Simulation summary

A freestanding [010]-oriented nanowire, 0.47 nm in diameter, of iridium silicide (IrSi) (Pnma) (4 atoms per repeat, as Ir2Si2) was studied in PBEsol + non-self-consistent spin-orbit coupling on rescaled r²SCAN geometries, where its density of states at the Fermi level equals 0.606 states/(eV atom).

An O atom (bonded to 2 H, and to Cu of the surface) of intact adsorbed H2O on bare Cu(111) surface (coverage 1.14 per nm²) was studied in PBEsol ΔSCF on r²SCAN+rVV10 geometries (remark: not checked against measurements), where its core-level O 1s binding-energy shift (relative to O bonded to 2 H in gaseous H2O, after adding the adsorbate-free surface's work function) equals -1.88 eV.

Off-center N on the Si site in zirconium silicide (ZrSi$_{2}$) (Cmcm) (the 4c Si site whose nearest neighbor is Si at 2.60 Å) was studied in RPBE (remark: not checked against measurements), where its formation energy relative to that of N's most stable site (extreme Zr-rich limit, where a native defect costs no energy) equals 0.67 eV, its formation energy relative to that of N's most stable site (extreme Si-rich limit, where a native defect costs no energy) equals 2.30 eV and its formation energy relative to that of N's most stable site (chemical potentials midway between their two extremes) equals 0.77 eV.

a free-standing (010) film of 5 cation layers cut from polar orthorhombic (Pca21) ZrO2 (polar axis c, bare) was studied in LDA on r²SCAN+rVV10 geometries (remark: not checked against measurements), where its energy of the crystal that it was cut from relative to the bulk monoclinic (P21/c) phase equals 40.1 meV per cation.

Within HSE06, an O atom (bonded to 1 Si at 1.64 Å and 1 As at 1.80 Å with an angle of 134°; bonded to the added As; 1.9 Å into the amorphous SiO2 from the interface) at a Si dangling bond (backed by three O) with As in place of the Si (charge 0; 3.0 Å into the amorphous SiO2 from the interface) in a stack of SiO2 on Si(001) (remark: one small model of the interface) is found to have an intrinsic-atomic-orbital (IAO) charge of O (ground state) of -0.88 e.

Within r²SCAN, a free-standing 1.79 nm thick (100) film of Al (Fm-3m) (9 atomic layers) is found to have a relaxed interlayer spacing (layers 1 and 2 from the top) of 2.018 Å, a relaxed interlayer spacing (layers 2 and 3 from the top) of 2.006 Å and a relaxed interlayer spacing (layers 3 and 4 from the top) of 1.991 Å.

Within r²SCAN, wurtzite AlN with In on 33.3% of the cation sites ((0001) film at +3% biaxial strain, one quasi-random Al32In16N48 cell, uniform polarization reversal through the layered hexagonal structure) (remark: not checked against measurements) is found to have a switching barrier of 339.2 meV per formula unit, an energy of the reversed state relative to the start, with the dopants left in place of -0.1 meV per formula unit and a spontaneous polarization (half the charge switched along c) of 112.4 μC/cm².

interstitial H in amorphous Ga-Zn oxide (Ga:Zn = 2:1) was studied in HSE06 (remark: a learned potential made the glass; not checked against measurements; the RPA puts such levels lower in energy), where its standard deviation over sites of the transition level (+1/-1) equals 0.19 eV, its standard deviation over sites of the transition level (+1/-1, after any downhill hop at each charge) equals 0.20 eV and its standard deviation over sites of the transition level (+1/-1, counting only the hydride at -1) equals 0.21 eV.

gas-phase dissociative attachment (e + AlH(SH) → SH + AlH⁻) was studied in PBE0-D3(BJ)//ωB97X-D3(BJ) (remark: not checked against measurements), where its thermochemical threshold energy at 0 K equals 2.44 eV.

Within HSE06 on r²SCAN+rVV10 geometries, wz-AlN:Zn,Hf with 12.5% Zn and 12.5% Hf as percentages of all cation sites (stress-free, one quasi-random Al36Zn6Hf6N48 cell) (remark: this method missed its lab check) is found to have a calculated band gap (counting any defect levels) of 3.1 eV.

An O atom (bonded to 1 Ga and 2 Zn; 2.76 Å from the defect) at an O vacancy holding one H (charge +1; as H on metal; the missing O was bonded to 1 In, 1 Ga and 1 Zn; nearest metals Zn at 1.8 Å, In at 2.2 Å, Ga at 2.7 Å, Zn at 3.3 Å and Zn at 3.7 Å) in amorphous indium gallium zinc oxide with an atomic ratio of In:Ga:Zn = 1:3:2 was studied in HSE06 on r²SCAN geometries (remark: such values missed their lab check; a learned potential made the glass), where its quadrupole coupling C_Q of ¹⁷O equals 4.15 MHz.

Within ωB97X-D3(BJ), the transition state of the gas-phase ligand exchange Pt(MeCp)(CH3)3 + BH3 → PtH(MeCp)(CH3)2 + BH2CH3 (singlet path) is found to have a B-C distance (forming bond) of 2.19 Å and a B-C Mayer bond order (forming bond) of 0.29.

The reaction [C2H3O2]* + Ru(tmm)(CO)3 → [C2H3O2]Ru(tmm)(CO)2* + CO (Ru(tmm)(CO)3 = tricarbonyl(trimethylenemethane)ruthenium) at a full inhibitor layer of acetic acid (bound by AcOH + OH* → C2H3O2* + H2O; 4.1 per nm²), less one molecule per cell, on OH-terminated a-MoO$_{3}$ (4.1 OH/nm²) as a model for molybdenum native oxide (1.46 nm² cell, gas at 10 Pa) was studied in transition-state theory on r²SCAN+rVV10 (remark: not checked against measurements; a structure isn't fully relaxed; an unconfirmed saddle; one patch of a glass that a learned potential made; the reference layer relaxed to a lower form; with estimated vibrations), where its log10 of the prefactor of the reaction from the adsorbed state in s⁻¹ (250 °C) equals 13.2 and its log10 of the rate constant of the reaction from the adsorbed state in s⁻¹ (250 °C) equals -3.9.

Within rev-vdW-DF2//r²SCAN+rVV10, the etch step (*Ge)2GeCl2 + HCl(g) → (*Ge)GeCl3 + *GeH (HCl breaking the Ge-Ge back bond; once the site has reacted with 1 Cl2) on (2×1) Ge(100) with Cl on every dimer atom, one each (1.28 nm² cell) (remark: r2SCAN+rVV10 missed its lab check on barriers; a lower path may exist; includes the strain of a crowded layer) is found to have an activation barrier (from the adsorbed state) of 0.82 eV, a transition-state energy (relative to the separated reactants) of 0.68 eV, a reverse barrier of 1.06 eV and an overall barrier (largest rise from any state to a later one) of 0.82 eV.

O interstitial in amorphous In-Ga-Zn-O (In:Ga:Zn = 10:1:1) (at a site where it rests at charge 0 as a peroxide ion, with O bonded to Ga at 1.86 Å, In at 2.40 Å, and O bonded to Zn at 2.19 Å, In at 2.20 Å, In at 2.22 Å) was studied in DD-PBE0 (remark: a learned potential made the glass; not checked against measurements, and a related check on crystals missed; one site in one model), where its transition level below conduction band (0/-2) equals 1.22 eV and its transition level above valence band (0/-2) equals 1.70 eV.

Within optB88-vdW//rev-vdW-DF2, CH$_{3}$CH(CH$_{2}$)CH$_{3}$ on Al/Sc-terminated Al$_{3}$Sc(111) with 13.8 preadsorbed Al atoms/nm² (1.16 nm² cell) (remark: the same calculation in rev-vdW-DF2 missed its lab check on clean surfaces) is found to have a formation energy (against CH4(g) and H2(g)) of 2.12 eV and a change in adsorption energy from the clean surface (positive if weaker) of 0.11 eV.